Simulation summary

short-circuited Ru(0001)/HfO2(111)/Ru(0001) capacitor with a polar Pca2_1 film, 6 cation planes thick, hcp Ru strained to fit the film, abrupt single-domain model, polarization counted from cubic fluorite, polarized from bottom to top, with one O vacancy just above cation plane 4 from the bottom (by its place in the cubic fluorite), on a site that is threefold in the bulk, one per 45 Å², neutral cell, planes counted from the interface that the polarization points away from by r²SCAN+rVV10 (remark: not checked against measurements; the defect may be spread over several sites) → cation–anion polar displacement along the film normal in cation plane 1 0.01 Å, cation–anion polar displacement along the film normal in cation plane 2 0.03 Å, cation–anion polar displacement along the film normal in cation plane 3 -0.01 Å, cation–anion polar displacement along the film normal in cation plane 4 0.13 Å, cation–anion polar displacement along the film normal in cation plane 5 0.26 Å, cation–anion polar displacement along the film normal in cation plane 6 0.34 Å
a CuInP2S6-type monolayer of CuGaP2Se6 in its polar form, the polar form is taken with its dipole pointing up, doped by two symmetric gates, carriers at 300 K, atoms held fixed by r²SCAN+rVV10 (remark: not checked against measurements; rough if the carriers fill a light pocket) → Fermi level position with respect to the VBM for 10×10¹³ holes/cm² -92 meV, Fermi level position with respect to the VBM for 3×10¹³ holes/cm² -23 meV, Fermi level position with respect to the VBM for 1×10¹³ holes/cm² 12 meV, EF − E_CBM at an electron doping of 1×10¹³ cm⁻² 121 meV, EF − E_CBM at an electron doping of 3×10¹³ cm⁻² 303 meV
diamond cubic Si in Fd-3m, interstitial Cu, charge 0, spin 1/2, about Td symmetry, nucleus: Si with 4 Si at 2.36 Å, 7.09 Å from the atom with the most spin, mean of 4 alike by HSE (remark: probably depends on the cell's size; rough, as it's sensitive to the k-mesh; the isotropic part lacks core polarization) → isotropic hyperfine interaction with the ²⁹Si nucleus -6.62 MHz, b(²⁹Si) (A∥ = a + 2b) -0.06 MHz
orthorhombic HfO2 in Pca2_1, cleavage on the (010) plane, polar orthorhombic structure, axes b < c < a, cut between atomic planes 0.71 Å apart, with O outermost on both sides by HSE06 on r²SCAN geometries (remark: not checked against measurements) → relaxed cleavage energy (sum over both faces, 1×1 cell) 3.83 J/m²
an extra He atom in amorphous Ti35Si22N43, mean over cells, no tunneling by r²SCAN + harmonic transition-state theory (remark: not checked against measurements; the glass itself settled at a site, which makes this unsure; a most stable site has a host atom moved to another place, and a lower one may have been missed; for H in metallic glasses such barriers are mostly above the measured ones; leaves out a cell whose lowest site has an imaginary mode; a learned potential made the glass; may be off by several orders of magnitude) → log10 diff. coeff. (m²/s) at 25 °C -45.5, log10 diff. coeff. (m²/s) at 100 °C -37.7, log10 diff. coeff. (m²/s) at 400 °C -23.9
amorphous InGaZnO_x (In/Ga/Zn molar ratio 4/2/3), In atom (bonded to 6 O; 3.69 Å from the defect) at an O vacancy with one H 3.7 Å away (charge -1; as H on metal; the missing O was bonded to 1 In, 1 Ga and 2 Zn; the metals nearest to the vacant site are Zn at 1.6 Å, In at 2.0 Å, In at 2.2 Å, Zn at 2.3 Å and Ga at 3.0 Å) by LAK on r²SCAN geometries (remark: such values missed their lab check, which had only other elements; a learned potential made the glass; it may ionize in a larger cell; metals trap two of the electrons, and in HSE06 such forms are almost never as stable as charge +1; the sign means little, as η is near 1) → ¹¹⁵In C_Q 102 MHz
reconstructed SiO2 (α-cristobalite) (101) with NH2, after adsorbing 1.2 HF per nm², 1.63 nm² cell by r²SCAN+rVV10 (remark: from a provisional projection; the surface is metastable, as it has a lower form) → back-bond strength as mean ICOHP before modification, Si–O bonds that stay intact at surface Si bonding to 1 added F -8.91 eV, avg. ICOHP (Si–O back bonds, intact), after modification, surface Si bound to 1 added F -9.21 eV
formation of IrH(SiHCl2)(acac)(cod) from Ir(acac)(cod) and SiH2Cl2 by gas-phase oxidative addition, acac: acetylacetonate, cod: 1,5-cyclooctadiene by PW6B95-D3(BJ)//ωB97X-D3(BJ) (remark: the same calculation in ωB97M-V missed its lab check on transition metals' reaction enthalpies) → ΔH_rxn at 298 K -69.3 kJ/mol